Calculated properties

Ni at the (10-11)[1-210] symmetric tilt grain boundary in hcp Ru, most stable site, one solute atom per 0.66 nm²; r²SCAN; shortest Ni-Ru distance from the solute 2.51 Å; Bader charge of the Ni solute -0.02 e; Voronoi volume of the Ni solute 12.8 Å³